La6FeNiIn2 [I4mm] by r²SCAN => unscreened plasma energy of free electrons 3.68 eV, lowest plasmon 10.41 eV, plasmonic quality −ε1/ε2 at 633 nm 0.05, sunlight absorbed by an opaque piece 42 %, daylight through a 10 nm film 24 %, width of hyperbolic range 0.00 eV
LiCaTa2O6F [Imma] by r²SCAN => electron density of states mass 0.93 m_e, effective density of conduction states at 300 K 2.3e+19 per cm³, distance to the next conduction band 0.03 eV, hole mass 2.6 m_e, hole density of states mass 5.1 m_e, effective density of valence states at 300 K 2.9e+20 per cm³
MnSnOCl2 [Cmcm] by r2SCAN+U+rVV10 => field gradient Vzz (Mn) -1.05 ×10²¹ V/m², field gradient's asymmetry (Mn) 0.09, quadrupole coupling size (Mn) 8.37 MHz, highest NQR line (Mn) 2.51 MHz, field gradient Vzz (Sn) 17.3 ×10²¹ V/m², field gradient's asymmetry (Sn) 0.81
CrTeS4 [P2/m] by r2SCAN+rVV10 => nearest neighbours (Cr–S) 2.39 Å, nearest neighbours (Te–S) 2.55 Å
IrRu2Ba3O9 [R-3m] by r²SCAN => largest spin moment within a sphere 1.08 μB
Au3PdY4 [Pmm2] by r²SCAN => mean Bader basin volume (Y) 16.2 Å³, mean Bader basin volume (Pd) 29.0 Å³, mean Bader basin volume (Au) 31.4 Å³
Sr2AlSbS5 [Cmc21] by r2SCAN with spin–orbit coupling => r2SCAN gap with the coupling 1.91 eV
TaRb2Cl4F2 [C2/m] by r2SCAN+rVV10 => electrons per atom (filled shells, Rb 4p) 6.0, band centre from the valence band top (filled shells, Rb 4p) -11.35 eV, electrons per atom (filled shells, Ta 5d) 2.8, band centre from the valence band top (filled shells, Ta 5d) -4.73 eV, electrons per atom (filled shells, Cl 3p) 5.5, band centre from the valence band top (filled shells, Cl 3p) -4.27 eV
In3Tl6Br14 [P3] by r2SCAN+rVV10 => formation energy -0.94 eV per atom
SnCaF6 [Fm-3m] by r²SCAN => electron effective mass 0.76 electron masses
AgCs2Br3Cl [Amm2] by HSE06 => calculated least direct gap 1.42 eV
RhMnV2 [P4/mmm] by r²SCAN => resistivity times mean free path along worst axis 9.04 ×10⁻¹⁶ Ω m², spin polarisation of current -8 %
GaLaSe2 [C2] by r2SCAN+rVV10 => bulk modulus 64 GPa
Mo4W4V3 [C2/m] by r²SCAN => states at Fermi level with spin-orbit coupling 0.43 per eV per atom
Pd4Zr3 [R-3] by r²SCAN => elastic constant (C11) 194 GPa, elastic constant (C12) 141 GPa, elastic constant (C13) 126 GPa, elastic constant (C33) 230 GPa, elastic constant (C44) 32.0 GPa, elastic constant (C14) -1.9 GPa
Cu2TiHfGe4 [P4mm] by r²SCAN => elastic constant (C11) 217 GPa, elastic constant (C12) 91.8 GPa, elastic constant (C13) 88.9 GPa, elastic constant (C33) 187 GPa, elastic constant (C44) 90.2 GPa, elastic constant (C66) 95.7 GPa